{"compound": "trigonal YOF", "system": "Br substituting for F", "method": "r²SCAN", "Br–O nearest-neighbour bond length for charge +2 [Å]": 2.03, "bromine displacement from the lattice site in the +2 charge state [Å]": 1.97, "Br–O nearest-neighbour bond length for charge +1 [Å]": 2.50, "bromine displacement from the lattice site in the +1 charge state [Å]": 0.35}